Simulation summary

According to r2SCAN meta-GGA, cubic Ni3MgC (space group Pm-3m) has a ΔEf of -0.1 eV atom⁻¹.

At the r2SCAN+rVV10 level, fcc Ir shows a ΔEf of 0.0 eV atom⁻¹.

At the r2SCAN meta-GGA level, L12 Pd3Mn (space group Pm-3m) shows a ΔEf of -0.4 eV atom⁻¹.

At the r2SCAN meta-GGA level, tetragonal ZrGe2O6 (space group P42/mnm) shows a ΔEf of -2.3 eV atom⁻¹.

At the DFT-LDA level, tetragonal InZn2AgS4 (space group I-42m) shows a ΔEf of -0.6 eV atom⁻¹.

According to DFT (PBEsol), trigonal Zr2C (space group P-3m1) has a ΔEf of -0.6 eV atom⁻¹.

According to vdW-DF-cx, hexagonal AgRhBa2 (space group P63/mmc) has a ΔEf of -0.1 eV atom⁻¹.

At the r2SCAN+U level, orthorhombic MnCeBa2O5 (space group Imma) shows a ΔEf of -3.0 eV atom⁻¹.